First-principles data

(010) Ba2CN2Br2 surface in #12, 4.6 Å thick layer | PET-OMat-S (machine-learned potential) | surface formation energy: 0.25 J m⁻²
Cs2TiF6 in #225, substitutional vanadium impurity at the Ti site, 1 out of 4 | r²SCAN+D3(BJ) | total spin magnetic moment of the cell: 1 Bohr magnetons | highest spin moment of any atom: 0.867 Bohr magnetons
LaRhP in #109 | DFT (r2SCAN) | enthalpy of formation: -1.40 eV atom⁻¹
ordered Si0.5Ge0.25Sn0.25 in #24, neutral Si-on-Sn antisite defect, 32-atom supercell, referenced to the pure elements | MS2 (remark: doubtful: it includes the strain energy of another functional's geometry) | ΔE_f: -0.19 eV
Sr4GaSi3 in #25, substitutional Al impurity at the Si site (site 1 of 3), 1 out of 12 | hybrid DFT (HSE06) | electronic DOS in a window of about ±0.4 eV centered on the Fermi energy: 0.269 states/eV per atom
(010) ordered GaP0.2Sb0.8 surface in #44, 10.6 Å thick layer | DFT (r2SCAN) | electron affinity (EA): 4.05 eV
(110) La5CS4 surface in #87, 6.4 Å thick layer | r²SCAN+SOC | work function Φ: 2.34 eV
UNi3Pt2 in #44 | hybrid DFT (HSE06) | theoretical VBM–CBM gap: 0.00 eV